First-principles data

crystal; symmetry; case; method; remark; result
Ru grain-boundary diffusion in fcc Cu along the Σ5 (310)[001] symmetric tilt boundary; -; -; DFT (PBEsol); the same calculation in r2SCAN missed its lab check; "energy of substitutional Ru relative to the lowest-energy Ru configuration there 0.00 eV; energy of the Ru–vacancy complex on Cu sites above the most stable Ru configuration there 0.75 eV; ΔE of the Ru interstitial or interstitialcy vs. the most stable Ru configuration there 0.32 eV"
surface-bound NH3 on the (100) facet of iridium; -; 1.19 nm² cell; r²SCAN+rVV10//rev-vdW-DF2; "at best metastable in rev-vdW-DF2; a forced packing, past saturation"; average adsorption energy per adsorbate at a coverage of 8.4 nm⁻² (negative if bound) -0.64 eV
HBr-covered rutile SnO2(110) (3.1 HBr/nm², initially bare); -; reaction HBr(g) → HBr(surface, split or whole), 1.29 nm² cell; rev-vdW-DF2//r²SCAN+rVV10; "not checked against measurements; sensitive to the slab's thickness"; "integral reaction energy at this coverage, averaged from zero coverage -2.12 eV; mean energy of reaction for raising the coverage from 2.3 per nm² to this value -1.77 eV"
hexagonal TaB2; P6/mmm; Fe diffusion via vacancies, on Ta's site, paired with a vacancy of Ta; PBEsol on r²SCAN geometries; -; local magnetic moment on Fe in the transition state 0 μB
CH3CHCH2* ⟶ CH2CHCH2* + H* on a 15.8 nm⁻² Si-precovered, Si-terminated PtSi(011) surface (b < a < c); -; 1.58 nm² cell; RPBE//rev-vdW-DF2; "the barrier may be too high, as the path starts above the reactants' lowest state; the surface itself rearranges; the search may have missed a lower arrangement of the layer"; transition-state level on the energy profile, with the gas-phase reactant as zero 0.81 eV
monoclinic HfO2; P21/c; Ir at an interstitial site, charge +2, spin 1/2, about Ci symmetry, nucleus: Ir with 4 O at 2.01 to 2.03 Å and 2 Hf at 2.58 Å, part of the defect and with the most spin; PBEsol on HSE06 geometries; "transition-metal guests' couplings missed their lab check; the orbital term is left out, and may be large; the isotropic part lacks core polarization"; anisotropic ¹⁹³Ir hyperfine constant b (A∥ = a + 2b) 15.9 MHz
β-Ga2O3; C2/m; Mg on Ga's site next to interstitial Ga, charge +1, spin 1/2, on the Ga site with 6 O at a mean 2.00 Å, about C1 symmetry, nucleus: Ga with 4 O at 1.82 to 2.02 Å and 1 Ga at 2.48 Å, part of the defect, 2.48 Å from the atom with the most spin; PBEsol on HSE06 geometries; this charge is never the stable one; "⁶⁹Ga quadrupolar coupling constant CQ -29.3 MHz; Voronoi spin population of the atom 0.127 electrons"
AlN; -; O atom occupying a N lattice site complexed with a Ge atom occupying an Al lattice site, charge -1, spin 1/2, about C1 symmetry, nucleus: Al with 4 N at 1.87 to 1.90 Å, 5.04 Å from the atom with the most spin; hybrid DFT (HSE06); this charge is never the stable one; "aluminum-27 nuclear quadrupole coupling eQV_zz/h 2.67 MHz; EFG asymmetry parameter η 0.61; Voronoi spin population of the atom 0.006 electrons; net s-electron spin within the atom's projector augmented-wave sphere 0.002 electrons; p-projected spin magnetization within the atom's PAW sphere 0.002 electrons; integrated d spin density inside the atomic PAW sphere 0.001 electrons"
tetragonal MoSi2; I4/mmm; interstitial Cl diffusion, on the way Cl takes a site of Si and pushes that atom out; DFT (r2SCAN); not checked against measurements; "migration energy Em within the (001) plane excluding ZPE 1.26 eV; Em in the (001) plane (incl. ZPE) 1.23 eV"
balanced reaction 5 Ti(CH3)Cl3 + 24 SiH2Cl2 → Ti5Si3 + 21 SiHCl3 + 11 H2 + 5 CH4 (solid Ti5Si3, all other species gaseous); -; -; ωB97M(2) with measured sublimation enthalpies and rev-vdW-DF2's formation energy of the solid; the same calculation in ωB97M-V missed its lab check; ΔHr at 298 K -7.39 eV
ScAl; Pm-3m; Sb migration by the vacancy mechanism, on Al's site, paired with a vacancy of Al; DFT (r2SCAN); -; "Bader charge of Sb in the lowest-energy configuration -1.86 e; magnetic moment of Sb in the lowest-energy state 0 μB; defect-induced volume change upon relaxation, lowest-energy state 4.5 Å3; minimum Sb-Sc distance in the ground state 2.91 Å; minimum Sb-Al distance in the ground state 3.46 Å"
ZrHfO4; P-1; Se atom occupying an O lattice site, an ordered alloy, on the 2i site with 1 Hf + 2 Zr + 1 O neighbours at a mean 2.20 Å; r²SCAN with HSE06 band edges; the host's gap may be too narrow; "(0/2+) CTL above the VBM 2.23 eV; (0/2+) CTL below the CBM 3.15 eV"
interstitial carbon near the Si(001)/SiO2 interface (model 2); -; 1.3 Å into the Si from interface 1, bonded to 3 Si at charge +1, bonded to 3 Si at charge -2; hybrid DFT (HSE06); "one site in one model; one charge is only metastable; includes a wider rearrangement of the stack; the defect moves or rebonds away from this site; this method missed its lab check"; "+1/0 CTL with respect to the VBM of Si -0.01 eV; distance of the (+1/0) trap level below EC of Si 1.14 eV; ε(+1/0) − E_VBM, a-SiO2 3.75 eV; (+1/0) charge transition level below the CBM of amorphous SiO2 3.72 eV"
7 at.% F-doped silica glass (SiOF) modeled as Si36F8O68; -; reaction Si-O + H2S → Si-SH + H-O of one molecule with one Si-O bond, mean over 3 typical bonds; r²SCAN+rVV10; "barely checked against measurements; the glass is a bond-switching model; probably about 0.2 eV too low, to judge by coupled cluster on molecules; at some sites the attacked bond doesn't fully break"; "TS energy (relative to the isolated molecule and bare glass) 2.11 eV; transition-state energy above the molecule's lowest state beside the bond 2.33 eV"
OH-terminated m-ZrO2(-111) (4.5 bridging OH nm⁻²); -; "surface Zr atom (bonded to 6 O; 1.4 Å below the adsorbate-free surface's top heavy atom) beside intact adsorbed EtCOOH, coverage 0.75 per nm²"; r²SCAN on r²SCAN+rVV10 geometries; "at best metastable, as a reacted form is lower; a bond of the surface opens"; "ground-state partial charge on Zr from Bader analysis 2.64 e; Bader charge on Zr in the core-hole state, including the charge of the hole 2.68 e"
NH2/NH-terminated amorphous Si3N4 (4.3 NH2/nm², 4.3 NH/nm²); -; "band of the antisymmetric N-H stretch of NH2 bonded to Si (the higher in wavenumber of 2 such; one mode per cell) at the reacting site before the step N-H* + SiMe3(NMe2) → N-SiMe3* + HNMe2, 1.2 nm² cell"; DFT (PBEsol); "not checked against measurements; one small patch, and a learned potential made the glass"; IIR per cell (E ⊥ surface) 3.9 km/mol
clean Si0.75Ge0.25(001)-2×1; -; "band of the Si-P stretch of PH2 bonded to Si (mixed with the motion of the slab's own bonds; one mode per cell) at the reacting site after the step PH3(g) → PH2* + H* (at the two atoms of one dimer (bare Si and bare Si)), 2.4 nm² cell"; rev-vdW-DF2; the product may have lower forms; harmonic vibrational frequency 446 cm^-1
amorphous indium-zinc oxide (1:1 In:Zn); -; "O atom (bonded to 1 In and 2 Zn; 3.15 Å from the defect) at an O vacancy holding one H (charge -1; as H on metal; the missing O was bonded to 1 In and 2 Zn; nearest metals Zn at 1.8 Å, In at 2.4 Å, Zn at 2.4 Å, In at 3.4 Å and Zn at 3.7 Å)"; HSE06 on r²SCAN geometries; "such values missed their lab check; a learned potential made the glass; it may ionize in a larger cell; metals trap two of the electrons, and in HSE06 such forms are almost never as stable as charge +1"; ¹⁷O QCC (C_Q) 4.74 MHz
acac adsorbed on Al-terminated RuAl(100) precovered with 7.4 Al per nm²; -; 1.61 nm² cell, acac: acetylacetonate; rev-vdW-DF2; this method missed its lab check on clean surfaces; ΔE_form with CH4, H2O and H2 gases as the energy reference 2.45 eV
GaN; -; Fe atom occupying a Ga lattice site complexed with a Be atom occupying a Ga lattice site, charge 0, spin 3, about C1 symmetry, nucleus: Fe with 4 N at 1.96 to 1.98 Å, part of the defect and with the most spin; hybrid DFT (HSE06); "a state with opposed spins is lower; not HSE06's ground state"; "Voronoi spin population of the atom 4.145 electrons; net s-electron spin within the atom's projector augmented-wave sphere 0.017 electrons; p-projected spin magnetization within the atom's PAW sphere 0.089 electrons; integrated d spin density inside the atomic PAW sphere 3.944 electrons"
RuO4 on mono-H-terminated Ge(100)-(2×1), both dimer atoms carrying one H each; -; coverage 0.78 per nm², intact; RPBE-D3//r²SCAN+rVV10; "not checked against measurements; the gap nearly closes, so it's sensitive to the cell and method; at best metastable, as a reacted form is lower in r2SCAN+rVV10"; energy of adsorption, negative when adsorption is favorable -0.64 eV
amorphous gallium-zinc oxide (1:2 Ga:Zn); -; "Zn atom (bonded to 4 O; to 5 O without the defect; 3.29 Å from the defect) at an O vacancy (charge +2; the missing O was bonded to 1 Ga and 3 Zn; nearest metals Zn at 2.1 Å, Zn at 2.3 Å, Zn at 2.5 Å, Ga at 3.1 Å and Zn at 3.3 Å)"; HSE06 on r²SCAN geometries; "such values missed their lab check; a learned potential made the glass; includes a lasting rearrangement of the glass"; ⁶⁷Zn C_Q 34.4 MHz
4H-SiC; P63mc; Ru atom occupying a Si lattice site, 4H polytype, charge +1, spin 1/2, on the hexagonal site of Si, about C1 symmetry, nucleus: Si with 4 C at 1.88 to 1.91 Å, 3.11 Å from the atom with the most spin; hybrid DFT (HSE06); "sensitive to the k-mesh; the isotropic part lacks core polarization"; "²⁹Si HFC Axx (principal value of smallest magnitude) -20.0 MHz; intermediate-magnitude principal value of the ²⁹Si hyperfine tensor -20.2 MHz; ²⁹Si HF tensor principal value Aii (largest in magnitude) -32.9 MHz"
the reaction Al(CH3)3Cl* → Al(CH3)3* + Cl* on Al-terminated NiAl(100); -; -; harmonic transition-state theory on RPBE//rev-vdW-DF2; -; log10(k_rev/s⁻¹) at 300 °C, per site at unit coverages 8.8